DFT results

- Tl$_{6}$Se$_{2}$S (#12): r2SCAN+rVV10 atomic volume 30.2 A^3/atom
- EuPtH$_{6}$ (#166): r2SCAN meta-GGA N_5d(E$_{F}$) of Eu in states/(eV·Eu atom) 0.005, N_4f(E$_{F}$) of Eu in states/(eV·Eu atom) 0.29, N_5d(E$_{F}$) of Pt in states/(eV·Pt atom) 0.003, N_1s(E$_{F}$) of H in states/(eV·H atom) 0.001
- B$_{6}$P (boron subphosphide) (#166): r2SCAN meta-GGA B/G ratio 1.02, longitudinal sound velocity 13.5 km s⁻¹, sound velocity v$_{T}$ (shear mode) 8.83 km s⁻¹, Debye sound velocity v$_{D}$ 9.68 km s⁻¹, Debye temperature θ$_{D}$ 1400 K, lower limit of lattice thermal conductivity 4.1 W/mK; vs observed: Debye temperature 1160 K (boron carbide type, from elastic constants, sound velocities)
- RbSn$_{2}$BrCl$_{4}$ (#140), 119Sn Mössbauer spectrum: r2SCAN+rVV10 isomer shift (IS) at the Sn site relative to CaSnO$_{3}$ or SnO$_{2}$ 3.91 mm/s, ΔE$_{Q}$(Sn) -1.22 mm/s, principal component of the electric field gradient at the tin site 12.9 ×10²¹ V/m², EFG asymmetry parameter η at the Sn site 0.95